With ωB97M-V/SMD//B3LYP-D4 with no outer waters, we obtain for the reaction [Ga(H2O)6]³⁺ + C3H6NO2⁻ ⇌ [Ga(C3H7NO2)(OH)(H2O)4]²⁺ + H2O in aqueous solution (ligand, in any protonation state: β-alaninate) (remark: this method missed its lab check; the method's mean absolute error on like measurements is 8.1 log units) a log10 of the complex formation constant at 25 °C of 22.5 and a standard Gibbs free energy change for the reaction at 25 °C of -128.4 kJ/mol.